First-principles data

| formula | case | method | remark | result |
|---|---|---|---|---|
| fluorinated monoclinic HfO2(-111) surface (18.3 F/nm²) | C atom (bonded to 3 H and C; 1.9 Å above the adsorbate-free surface's top heavy atom) of intact adsorbed ZnEt2, coverage 0.76 per nm² | r²SCAN ΔSCF on r²SCAN+rVV10 geometries | not checked against measurements; the surface is metastable, as it has a lower form; a bond of the surface opens | C 1s BE shift relative to C bonded to 3 H and C in isolated gas-phase DEZ -0.53 eV; initial-state part of the C 1s shift (relative to C bonded to 3 H and C in gaseous ZnEt2) 0.43 eV; final-state (screening) part of the C 1s shift relative to C bonded to 3 H and C in gaseous ZnEt2 -0.96 eV |
| SiO2 on the polar faces of 4H-SiC (model 4) | C atom (bonded to 1 H at 1.08 Å and 3 C at 1.64 to 1.65 Å; 0.9 Å from the defect's centre; 0.9 Å into the 4H-SiC from the interface at the Si face (0001) of 4H-SiC) at a regular C-C bond with added F (charge -1; 0.2 Å into the 4H-SiC from the interface at the Si face (0001) of 4H-SiC) in a stack | r²SCAN ΔSCF on HSE06 geometries | atoms' shifts narrowly missed their lab check; one small model of the interface; the passivant doesn't stay bonded at the defect | C 1s binding energy shift with respect to the average in the interior of defect-free 4H-SiC 2.17 eV |
| bare α-Al2O3(0001) | C atom (bonded to 3 H and N; one of 4 alike) of intact adsorbed Hf(NEtMe)4, coverage 0.73 per nm² | r²SCAN ΔSCF on r²SCAN+rVV10 geometries | not checked against measurements | C 1s core-level shift (CLS) vs. C bonded to 3 H and N in gas-phase TEMAH, averaged over 4 such atoms -0.44 eV; initial state contribution to the C 1s XPS shift relative to C bonded to 3 H and N in Hf(NEtMe)4 vapour, mean of 4 such atoms 0.37 eV; relaxation part of the C 1s core-level binding-energy shift relative to C with 3 H and N neighbors in isolated gas-phase tetrakis(ethylmethylamino)hafnium, averaged over 4 such atoms -0.81 eV |
| clean Ir(111) | C atom (bonded to H and 2 C, and to Ir of the surface; C-C 1.45 to 1.50 Å, C-surface Ir 2.18 Å) of intact adsorbed Ir(acac)3, coverage 0.63 per nm² | RPBE ΔSCF on r²SCAN+rVV10 geometries | not checked against measurements | core-level C 1s binding-energy shift (relative to C bonded to H and 2 C in gaseous Ir(acac)3, after adding the adsorbate-free surface's work function) 0.07 eV |
| bare β-Si3N4(0001) | C atom (in C2H5Ga; bonded to 3 H and C) of reacted GaEt3 (split into C2H5Ga (on N) and 2 × C2H5 (on Si)), coverage 0.67 per nm² | r²SCAN ΔSCF on r²SCAN+rVV10 geometries | not checked against measurements; the surface is metastable, as it has a lower form; other products may be lower | C 1s XPS chemical shift vs. C bonded to 3 H and one C in gaseous TEGa 0.94 eV; initial-state part of the C 1s shift (relative to C bonded to 3 H and C in gaseous GaEt3) 2.68 eV; relaxation (final-state) contribution to the C 1s core-level shift relative to C bonded to 3 H and C in gaseous Ga(C2H5)3 -1.74 eV |
| SiO2 (amorphous, 4.1 surface OH per nm²) | C atom (in a molecule with no bond to the surface; bonded to 3 H and C) of intact adsorbed HNEtMe, coverage 0.69 per nm² | PBEsol ΔSCF on r²SCAN+rVV10 geometries | not checked against measurements; one small patch, and a learned potential made the glass; the surface is metastable, as it has a lower form; at best metastable, as a reacted form is lower | core-level C 1s binding-energy shift (relative to C bonded to 3 H and C in gaseous HNEtMe) -0.54 eV |
| bare cubic TaN(100), distorted | C atom (in C5H7O; bonded to 3 H and C; one of 2 alike) of reacted acetylacetone (enol) (split into C5H7O (on Ta) and OH (on Ta)), coverage 0.65 per nm² | r²SCAN ΔSCF on r²SCAN+rVV10 geometries | not checked against measurements; the thin slab distorts; the surface is metastable, as it has a lower form; the slab is probably too thin, so it may be 0.4 eV off; other products may be lower | core-level C 1s binding-energy shift (relative to C bonded to 3 H and C in gaseous Hacac, a mean over 2 such atoms, after adding the adsorbate-free surface's work function) -2.97 eV; initial-state part of the C 1s shift (relative to C bonded to 3 H and C in gaseous Hacac, a mean over 2 such atoms, after adding the adsorbate-free surface's work function) -0.36 eV; final-state (screening) part of the C 1s shift (relative to C bonded to 3 H and C in gaseous Hacac, a mean over 2 such atoms, after adding the adsorbate-free surface's work function) -2.61 eV |
| bare Ta(110) | C atom (in C4F2; bonded to 2 C, and to 3 Ta of the surface) of reacted hexafluorobutadiene (split into 4 × F (on Ta) and C4F2 (on Ta)), coverage 0.81 per nm² | PBEsol ΔSCF on r²SCAN+rVV10 geometries | not checked against measurements; other products may be lower | core-level C 1s binding-energy shift (relative to C bonded to 2 C and F in gaseous C4F6, after adding the adsorbate-free surface's work function) -5.23 eV |
| hydroxylated wurtzite ZnO(0001) (5.6 bridging OH/nm²) | C atom (in C4H13N2Si; bonded to 3 H and N; one of 4 alike) of the adsorbed product of the step O-H* + SiH(NMe2)3 → O-SiH(NMe2)2* + HNMe2, coverage 0.92 per nm² | HSE06 ΔSCF on r²SCAN+rVV10 geometries | not checked against measurements; the slab has an unscreened polarization field; the product may have lower forms | C 1s XPS chemical shift vs. gas-phase SiH[N(CH3)2]3 (C bonded to 3 H and N) -1.55 eV |
| clean (10-10)-oriented AlN surface | C atom (bonded to 3 H and C; C-C 1.53 Å; one of 3 alike) of intact adsorbed SiH3(NiPr2), coverage 1.08 per nm² | r²SCAN ΔSCF on r²SCAN+rVV10 geometries | not checked against measurements; at best metastable, as a reacted form is lower | BE(C 1s) − BE(C 1s, C bonded to 3 H and C in SiH3(NiPr2) gas) 0.38 eV; C 1s BE shift due to initial-state effects (ref. C bound to 3 H and C in SiH3(NiPr2) vapour) 1.49 eV; core-hole screening contribution to the C 1s binding energy shift with respect to C bound to 3 H and another C in gaseous SiH3(NiPr2) -1.11 eV |
| clean Cu(111) | C atom (bonded to 3 H and N; one of 6 alike) of intact adsorbed HfCp(NMe2)3, coverage 0.67 per nm² | RPBE ΔSCF on r²SCAN+rVV10 geometries | not checked against measurements | C 1s CLS (ref.: C bonded to 3 H and N in HfCp(NMe2)3 gas, WF of adsorbate-free surface added) -0.47 eV |
| Ru(0001)-(2×2) with 0.25 ML of O in hcp sites | C atom (bonded to H and 2 C, and to O of the surface) of intact adsorbed CpH, coverage 0.99 per nm² | r²SCAN ΔSCF on r²SCAN+rVV10 geometries | not checked against measurements; a bond of the surface opens | core-level C 1s binding-energy shift (relative to C bonded to H and 2 C in gaseous CpH, 1.35 and 1.49 Å from its heavy neighbours, after adding the adsorbate-free surface's work function) 0.86 eV; initial-state part of the C 1s shift (relative to C bonded to H and 2 C in gaseous CpH, 1.35 and 1.49 Å from its heavy neighbours, after adding the adsorbate-free surface's work function) 2.92 eV; final-state (screening) part of the C 1s shift (relative to C bonded to H and 2 C in gaseous CpH, 1.35 and 1.49 Å from its heavy neighbours, after adding the adsorbate-free surface's work function) -2.06 eV |